Within r2SCAN+rVV10, the (010) surface of Hf(CN2)2 in Pbcn is found to have a surface energy of 0.66 J/m².

Within r²SCAN, a β-TiCu3(100) slab is found to have a WF of 4.64 eV.